Calculated properties

Calculations on AlGaTe2 (space group Cm, No. 8) with HSE06+D3 yield an average volume per atom of 31.2 Å3/atom.